Calculated properties

- Hf₄AlPb₂N₂ (space group P6₃/mmc): r2SCAN+rVV10 heat of formation -1.0 eV/atom
- BiAu₃O₆ (space group R3m): r2SCAN meta-GGA heat of formation -0.4 eV/atom
- Re₄Ru₁₂Si₁₆H (space group R3), no spin: r2SCAN meta-GGA heat of formation -0.5 eV/atom
- AgAl₁₅O₂₄ (space group R3): r2SCAN meta-GGA heat of formation -3.1 eV/atom
- CaCuN (space group P4₂/mmc): r2SCAN meta-GGA heat of formation -0.7 eV/atom
- Zn₄GeTe₅ (space group Imm2): r2SCAN+rVV10 heat of formation -0.3 eV/atom
- La₁₂YSn₂VO₂₄ (space group R3̄): r2SCAN meta-GGA heat of formation -3.3 eV/atom
- HfTi₃N₄ (space group P6₃/mmc): r2SCAN meta-GGA heat of formation -1.9 eV/atom
- MgCoGa₂ (space group I4/mmm): r2SCAN meta-GGA heat of formation 0.0 eV/atom
- Zr7Sn15TaMoO48 (space group P1): r2SCAN meta-GGA heat of formation -2.4 eV/atom
- YbSiAs2 (space group I-42d): r2SCAN meta-GGA heat of formation -0.7 eV/atom
- ZrNi₄Cu (space group F4̄3m): r2SCAN meta-GGA heat of formation -0.3 eV/atom
- AgCu₂TaTe₂S₂ (space group P222): r2SCAN meta-GGA heat of formation -0.5 eV/atom
- RhSiSe (space group P2₁/c): r2SCAN meta-GGA heat of formation -0.7 eV/atom
- silver metaborate (space group Cc): r2SCAN meta-GGA heat of formation -1.6 eV/atom
- Mg₉W₁₂(OH)₂S₂₄Br₁₆ (space group P3): r2SCAN meta-GGA heat of formation -1.3 eV/atom
- MnGaN₂ (space group Pna2₁): r2SCAN meta-GGA heat of formation -0.4 eV/atom
- MnAlI₃ (space group R3̄): r2SCAN+U+rVV10 heat of formation -0.4 eV/atom
- SrPdO₃ (space group Cmcm): r2SCAN+rVV10 heat of formation -1.7 eV/atom
- Ag₃TaTe₃Se (space group Pmn2₁): r2SCAN meta-GGA heat of formation -0.2 eV/atom
- barium pyrovanadate (space group P1̄): r2SCAN meta-GGA heat of formation -3.0 eV/atom
- zinc blende indium phosphide: r2SCAN+rVV10 heat of formation -0.3 eV/atom; vs lab value: formation enthalpy -88.7 kJ/mol (298 K)
- Zn₂₀Al₁₉As₁₈P₃S₂₀ (space group Cm): r2SCANh heat of formation -0.8 eV/atom
- TlPt₂Se₃ (space group P3̄m1): r2SCAN meta-GGA heat of formation -0.5 eV/atom
- V16Cd8C11 (space group R-3m): GGA-PBEsol heat of formation -0.4 eV/atom
- Ce₄PdO₉ (space group Fmmm): r2SCAN meta-GGA heat of formation -3.2 eV/atom
- Gd₂MgB₄O₁₀ (space group P2₁/c): r2SCAN meta-GGA heat of formation -3.1 eV/atom
- Al₂₃SnB₈N₃₂ (space group P1): r2SCAN meta-GGA heat of formation -1.3 eV/atom
- TlSc₃S₅ (space group P2₁/m): r2SCAN+rVV10 heat of formation -1.9 eV/atom
- BaPd₃S (space group Pm3̄m): r2SCAN meta-GGA heat of formation -0.7 eV/atom
- BaSi₄O₉ (space group Ama2): HSE06 hybrid DFT heat of formation -3.0 eV/atom
- Hf3Ti3C2N3 (space group Cm): r2SCAN meta-GGA heat of formation -1.5 eV/atom